DFT results

zinc blende GaN doped with 8.33% Dy on the cation sites, fully relaxed Ga44Dy4N48 supercell, one special quasi-random structure by r2SCAN+rVV10 -> unit-cell volume per cation site 23.57 Å^3
h-BN-like Al0.83Sc0.17N with 16.7% Gd substitution on the cation sublattice, layers constrained to be planar, fully relaxed Al32Sc8Gd8N48 supercell, one special quasi-random structure by r2SCAN+rVV10 -> unit-cell volume per cation site 23.39 Å^3, lattice constant ratio (c/a) 1.283
vacancy-compensated Dy-doped Hf0.5Zr0.5O2 in the antipolar Pbca structure, 6.25% Dy on cation sites, 1.56% V_O on O sites, fully relaxed Hf15Zr15Dy2O63 supercell, one special quasi-random structure by r2SCAN+rVV10 -> unit-cell volume per cation site 33.66 Å^3
Al-substituted polar orthorhombic Hf0.5Zr0.5O2 with Al on 6.25% of cation sites and 1.56% of the O sites vacant to compensate it, epitaxially strained to the (001) plane of the polar phase at -3% biaxial strain, in its own lowest-energy orientation, single Hf15Zr15Al2O63 SQS by r2SCAN+rVV10 -> unit-cell volume per cation site 32.76 Å^3, (σ_xx + σ_yy)/2 with z along the plane normal, tensile positive -4.9 GPa